Simulation summary

crystal; symmetry; theory; heat of formation [eV atom⁻¹]
monoclinic MgCd2SeTe2; C2; PET-OMAD-S (machine-learned potential); -0.51